Calculated properties

non-crystalline SiO2 with 4.1 surface OH groups per square nanometer, reaction [C4H10O3P]* + Ru(tmm)(CO)3 → [C4H10O3P]Ru(tmm)(CO)2* + CO (Ru(tmm)(CO)3 = tricarbonyl(trimethylenemethane)ruthenium) at a full inhibitor layer of butylphosphonic acid (bound by BuPO3H2 + OH* → PC4H10O3* + H2O; 3.4 per nm²), less one molecule per cell,, 1.45 nm² cell; r²SCAN+rVV10 (remark: an unconfirmed saddle; one patch of a glass that a learned potential made; the slab has a lower form); Bader charge of the reacting O atom at the transition state: -1.53 e; Bader charge of the reacting Ru atom at the transition state: 0.89 e; Bader charge of the reacting C atom at the transition state: 1.13 e
non-crystalline HfO2 with 6.7 surface OH groups per square nanometer, reaction O-H* + HfCp(NMe2)3 → O-Hf(C5H5)(NMe2)2* + HNMe2 (HfCp(NMe2)3 = (cyclopentadienyl)tris(dimethylamido)hafnium) at a full inhibitor layer of pyrrole (bound by pyrrole + OH* → C4H4N* + H2O; 3.3 per nm²), less one molecule per cell,, 1.19 nm² cell; r²SCAN+rVV10 (remark: an unconfirmed saddle; one patch of a glass that a learned potential made); Bader charge of the reacting O atom at the transition state: -1.33 e; Bader charge of the reacting H atom at the transition state: 0.56 e; Bader charge of the reacting Hf atom at the transition state: 2.42 e; Bader charge of the reacting N atom at the transition state: -1.24 e